Simulation summary

| Compound | Symmetry | Case | Functional | Remark | Nearest-neighbour distance of Fe in the bulk, charge state -1 [angstrom] | Löwdin charge of Fe in the bulk, charge state -1 [e] | Local magnetic moment of Fe in the bulk host, charge state -1 (Hirshfeld partitioning) [μB] |
|---|---|---|---|---|---|---|---|
| BAs | F-43m | Fe on B's site at the B core of the 30° Shockley partial, Burgers vector 1/6⟨112⟩, line along ⟨110⟩, glide plane (111), core structure: glide set, with its core atoms paired along the line, one defect per 13.5 Å of line | r2SCAN meta-GGA | an electronic state is unsure | 2.26 | 0.81 | 3.03 |